Computed values

* Si(001)-(2×1):H surface (termination intact outside the sites involved), band of the Ge-C stretch of CH3 bonded to Ge (mixed with the motion of the slab's own bonds; one mode per cell) at the reacting site after the step SiH3CH3(g) → SiH3* + CH3* (at the two atoms of one dimer (bare Ge and bare Ge)), 2.4 nm² cell: rev-vdW-DF2 (remark: the product may have lower forms) harmonic normal-mode frequency 546 cm⁻¹